DFT results

formula, symmetry, case, method, remark, calculated bandgap energy [eV], measured
Cr1 I1 Se1, "Pmmn, #59", "sheet, 1 layer", hybrid DFT (HSE06), -, 1.03, -
ordered ZnTe0.75Se0.25, "R-3m, #166", -, sX-LDA, -, 1.55, -
Ir2 Rh1 Sn4, "P1, #1", -, DFT (LDA), -, 0.00, -
zirconium triselenide, "P2_1/m, #11", "sheet, 2 layers", rev-vdW-DF2, doubtful: the gap is so narrow that the bands may be crossed or inverted, 0.12, "bulk ZrSe3 (ZrSe3 type, P21/m): optical gap = 1.25 eV"
Ba1 Sn2 Te3(010) slab, "P-1, #2", 7.0 Å film, hybrid DFT (HSE06), -, 0.83, -
Pt1 S6 Sn2, "C2/m, #12", -, r²SCAN+D3(BJ)+SOC, -, 1.58, -
Ag1 Bi1 Sr1(110) slab, "F-43m, #216", 7.5 Å film, TM, -, 0.42, -
Al1 Cd1 Cu1 S3, "Cm, #8", -, hybrid DFT (HSE06), -, 1.93, -
Cd4 Cs3 O2 Rb1 Se4, "P1, #1", -, hybrid DFT (HSE06), -, 2.48, -
Mg1 Se3 Te1 Zn3(11-20) slab, "R3m, #160", 6.2 Å film, hybrid DFT (HSE06), "doubtful: the k-points may have missed a band edge, or a crossing of bands", 2.92, -
Cl4 Cs2 Mg1, "I4/mmm, #139", -, DFT (LDA), -, 4.47, -
beta-zinc orthoarsenite, -, -, DD-RSH-CAM, -, 6.63, -
Au1 Mn4 N2 Ni1, "P-6m2, #187", -, HSEsol, -, 0.00, -
Nb1 O8 Ta1 Ti2, "Immm, #71", -, DFT (PBEsol), -, 0.00, -
WPt4, I4/m, "(110) surface, 4.4 Å film", r²SCAN+D3(BJ)-ATM+SOC, -, 0.00, -
Br3 Cl1 Mg1 Rb2(100) slab, "Immm, #71", 7.5 Å film, hybrid DFT (HSE06), -, 4.39, -
Au2 Pb2 Sn2 Sr3, "Cm, #8", -, SOGGA, -, 0.00, -
Ta1 W3(010) slab, "Immm, #71", 4.5 Å film, r²SCAN+rVV10, -, 0.00, -
Cu1 Pt1 Sb1(110) slab, "Cmce, #64", 9.8 Å film, DFT (PBEsol), -, 0.00, -
K2LiAlP2, Ibam, -, WC, -, 1.89, -
Al1 In3 N3 P1, "Cm, #8", -, hybrid DFT (HSE06), -, 1.04, -
SrPd4Si4, I4/m, -, hybrid DFT (HSE06), -, 0.00, -
ordered Al0.5In1.5O3, "Cm, #8", -, PBE0@PBE, -, 3.34, -
Ba5 O6 Sr1, "C2/m, #12", -, hybrid DFT (HSE06), -, 3.46, -